{"formula": "GaAs", "case": "complex of Mg replacing Ga and H at an interstitial site, charge -1, spin 1/2, about Cs symmetry, nucleus: As with 4 Ga at 2.44 to 2.46 Å, 5.73 Å from the atom with the most spin", "xc": "DD-PBE0 on HSE06 geometries", "remark": "this charge is never the stable one; not fully relaxed; the isotropic part lacks core polarization", "⁷⁵As isotropic hfcc [MHz]": 209, "⁷⁵As anisotropic HFCC (A∥ − A_iso)/2 [MHz]": 15.3}